DFT results

r2SCAN+U gives SrVO3 (P4/mbm) a bulk modulus of 178 GPa.